scandium indium nitride (ScIn7N8) (space group C2/m, No. 12), C replacing N (site 1 of 4), 1-in-16 replacement by Hartree-Fock (remark: doubtful) → net magnetic moment of the simulation cell (spin only) 1 Bohr magnetons